DFT results

Formula	Symmetry	Case	Method	Remark	Total magnetic moment per atom [Bohr magnetons per atom]	lab value
BaLaFeTaO6	I-4	-	WC	-	0.40	-
manganese sulfide	I-4m2, No. 119	-	LDA	-	0.00	-
Eu2H3Cl	P-3m1, No. 164	+1.6% biaxial strain in the (0001) plane	GAM	-	2.33	-
Mn3Co4Si	P4/mmm, No. 123	-	SOGGA	-	1.62	-
VMnFeMg	P42/mmc, No. 131	-	LDA	doubtful	0.68	-
Co2LiSi	Fm-3m, No. 225	on the lattice of Co2FeSi	r2SCAN	-	0.00	-
FePt3	I4/mmm, No. 139	+0.75% biaxial strain in the (001) plane	LDA	-	0.89	unstrained FePt3 (disordered fcc, Fm-3m): saturation moment per atom 1 μB (disordered by cold working, low temperature)
CoZnAl2	Cmcm, No. 63	-	LDA	-	0.03	-